the aqueous cleavage of the Si-N bond of Si(NH2)-NH at a corner of the cage Si4(NH)6, whose other corners bear H (a cluster model of silicon nitride) by F⁻ (3 further explicit waters, etchant at 1 mol/L, associative path) was studied in r²SCAN-D4/SMD//B3LYP-D4 (remark: this method missed its lab check; ωB97M-V's Si-N barriers are far below those from measured etch rates), where its ΔG‡ at 25 °C (maximum rise in G from the reactants or any prior minimum) equals 50.0 kJ/mol and its log₁₀(k_TST/s⁻¹) per bond (25 °C, [etchant] = 1 M) equals 4.0. Within LC-ωPBE-D3(BJ)/SMD//B3LYP-D4, the hydrolytic ring opening of the silicon nitride model cluster Si(NH2)2NH(SiH2NH) at the Si–N bond of Si(NH2)2-NH with H3PO4 assistance in aqueous solution (explicit solvation by 3 further H2O, 1 mol dm⁻³ etchant, by an associative mechanism) (remark: this method missed its lab check; probably overstates the barrier, as another protonated group would leave first; another path, with a much lower barrier, may be taken instead; ωB97M-V's Si-N barriers are far below those from measured etch rates) is found to have a ΔG‡ at 25 °C (maximum rise in G from the reactants or any prior minimum) of 86.3 kJ/mol and a log₁₀(k_TST/s⁻¹) per bond (25 °C, [etchant] = 1 M) of -2.3. Within ωB97M-V/SMD//B3LYP-D4, the aqueous cleavage of the Y-O bond of Y(OH)2(H2O)-OY(OH)2(H2O) (a cluster model of Y2O3) by HF2⁻ (3 further explicit waters, etchant at 1 mol/L, an alternative to the lowest path found, a path on which the metal first binds the new group) (remark: this method missed its lab check; the metal has fewer neighbors than in many solids, so may react far more easily than its film; the metal may hold too few waters; ωB97M-V's barriers on metals are below measured ones; forms with a further bridge, which can be much lower, were left out) is found to have a ΔG‡ at 25 °C (maximum rise in G from the reactants or any prior minimum) of 50.1 kJ/mol. Within ωB97M-V/SMD//B3LYP-D4, the aqueous cleavage of the Si-Cl bond of SiCl2(OH)-Cl by F⁻ (3 further explicit waters, etchant at 1 mol/L, an alternative to the lowest path found, associative path) (remark: this method missed its lab check) is found to have a ΔG‡ at 25 °C (maximum rise in G from the reactants or any prior minimum) of 45.2 kJ/mol.